Simulation summary

Ti5CoIn2N2 (#139) by DFT-PBEsol (remark: not the ground state) → net magnetization 0.1 μB per atom
HfTi2N3 (P-3m1), (10-10) surface, 10.6 Å film by DFT-PBEsol → average nearest-neighbor distance 2.042 Å, separation of the film's two opposite outermost atomic planes 9.389 Å, minimum interatomic distance 1.944 Å
PtBiSb (R3) by TPSS → DOS near EF (about ±0.4 eV) 0.274 states/eV per atom
Mn2ZnS3 (#71), (001)-oriented surface, 21.4 Å film by DFT-PBEsol (remark: not the ground state) → average nearest-neighbor distance 2.435 Å, separation of the film's two opposite outermost atomic planes 19.80 Å, minimum interatomic distance 2.340 Å
IrMn (#123), (110)-oriented surface, 3.7 Å film by PET-OMat-S (machine-learned potential) → surface energy 2.5 J/m²
TaNbS3Se (#156), Bi-on-Ta substitution (Bi_Ta), 1 in 4 by DFT (LDA) (remark: doubtful) → DOS near EF (about ±0.4 eV) 0.532 states/eV per atom
BC8 Sn by DFT-PBE → DOS near EF (about ±0.2 eV) 0.308 states/eV per atom
Cd3SeS2 (#36), (110)-oriented surface, 6.3 Å film by DFT (r2SCAN) → ionization energy 6.3 eV